DFT (LDA) run on Ni2In-type MnCoGe, uniaxially strained by +3% along [11-20] finished: average volume per atom = 11.5 Å^3/atom
DFT-r2SCAN run on tetragonal iridium oxide in P42/mnm, No. 136, uniaxially strained by -1.5% along [001] finished: room-temperature resistivity = 8.6 μΩ-cm [experiment: unstrained IrO2 (rutile, P42/mnm): resistivity = 49 μΩ cm (300 K)]
PET-MAD-S 1.6 (machine-learned potential) run on orthorhombic Al3AsSb2 in Imm2, No. 44 finished: GH = 31.64 GPa, Hill Young's modulus EH = 79.75 GPa, VRH Poisson's ratio = 0.260, estimated Vickers hardness (empirical correlation) = 4.778 GPa, isotropic aggregate VP = 4.901 km/s, transverse acoustic velocity vT in polycrystalline form = 2.791 km/s
MACE-MPA-0 (machine-learned potential) run on rhombohedral Sr2CN2O in R-3m, No. 166 finished: average volume per atom = 17.5 Å^3/atom
DFT-PBEsol run on orthorhombic MoTa2W3 in Cmm2, No. 35 finished: ΔHf = -0.04 eV atom⁻¹
DFT-PBEsol run on cubic Mg2Pt6B in Fm-3m, No. 225 finished: DOS near EF (about ±0.2 eV) = 0.529 states/eV per atom, GH = 63.86 GPa, Hill Young's modulus EH = 173.9 GPa, C11 = 288.8 GPa, C12 = 169.2 GPa, C44 = 66.73 GPa
TPSS run on cubic Ag3AsSe4 in P-43m, No. 215 finished: ΔHf = 0.03 eV atom⁻¹
DFT-PBEsol run on Ta2Nb2AsN3 in Pmm2, +1.6% biaxial strain in the (001) plane finished: lowest ω_opt(Γ) (< 0 if imaginary) = 82.65 cm-1
AM05+SOC run on B19 TiAu, (100)-plane biaxial strain: -1% finished: computed bandgap = 0.00 eV
PET-OMAD-S (machine-learned potential) run on tetragonal GaAl3As4 in I-42m, No. 121 finished: C44 = 48.25 GPa, VRH Poisson's ratio = 0.267, estimated Vickers hardness (empirical correlation) = 5.538 GPa, isotropic aggregate VP = 5.311 km/s, transverse acoustic velocity vT in polycrystalline form = 2.996 km/s, Debye temperature ΘD from the average sound velocity = 349.5 K
AM05 run on tetragonal LiSrAs in P4/nmm, No. 129 finished: computed bandgap = 0.80 eV
DFT-r2SCAN run on tetragonal SrLaYAg in P4mm, No. 99, same cell size and shape as CaLaYAg finished: DOS near EF (about ±0.2 eV) = 1.184 states/eV per atom, orientationally averaged unscreened plasma frequency = 2.929 eV, ωp (basal plane) = 3.170 eV, c-axis unscreened plasma energy = 2.377 eV, orientationally averaged ρλ figure of merit = 20.63 10⁻¹⁶ Ω m², ab-plane ρ × λ = 18.00 10⁻¹⁶ Ω m²
DFT-HSE06 run on hexagonal tungsten in P6/mmm, No. 191 finished: lowest ω_opt(Γ) (< 0 if imaginary) = -257.4 cm-1
DFT-HSE06 run on orthorhombic Pt4AgTiCu4 in Pmmm, No. 47, at 20 GPa finished: DOS near EF (about ±0.2 eV) = 0.301 states/eV per atom
DFT-HSE06 run on monoclinic H2MgO2 in Cm, No. 8 finished: computed bandgap = 6.52 eV
r2SCAN+rVV10 run on tetragonal KH4WNS4 in I-4, No. 82 finished: average volume per atom = 19.4 Å^3/atom
DFT-PBEsol run on rhombohedral TiSi4C5 in R3m, No. 160 finished: lowest ω_opt(Γ) (< 0 if imaginary) = 91.51 cm-1, ⟨ε∞⟩ = 9.588, directionally averaged lattice thermal conductivity κL at room temperature = 127.5 W m-1 K-1, lattice thermal conductivity perpendicular to the c axis at room temperature = 173.6 W m-1 K-1, Tr(κL)/3 at room temperature with zero isotopic mass variance = 145.2 W m-1 K-1, n_avg (long-wavelength limit, mean over directions) = 3.096
PET-OMat-S (machine-learned potential) run on cubic NiZrF6 in Fm-3m, No. 225, (001)-plane biaxial strain: -1.5% finished: strain energy = 5.333 meV/atom, ⟨σ∥⟩ (tension positive) = -3.610 GPa
DFT-PBEsol run on monoclinic RbSiH2 in C2, No. 5, (100)-plane biaxial strain: -1% (remark: without LO-TO splitting) finished: ω_max(Γ) = 1879 cm-1
DFT-PBEsol run on Ru2NiAl3 in P-3m1, at 5 GPa finished: average volume per atom = 12.4 Å^3/atom
DFT-r2SCAN run on orthorhombic Cu2SbTe in Amm2, No. 38 finished: room-temperature resistivity = 22.7 μΩ-cm
PET-OMat-S (machine-learned potential) run on orthorhombic Sc4Sb2AsTe in Cmmm, No. 65 finished: lowest ω_opt(Γ) (< 0 if imaginary) = 72.08 cm-1
HSE06+D3(BJ) run on NaH2N in P-421m finished: ΔHf = -0.45 eV atom⁻¹ [experiment: NaH2N (Fddd): formation enthalpy = -28.4 kcal/mol, or -0.308 eV/atom (298 K)]
MACE-MPA-0 (machine-learned potential) run on CdRhNiTl in F-43m finished: lowest ω_opt(Γ) (< 0 if imaginary) = 110.2 cm-1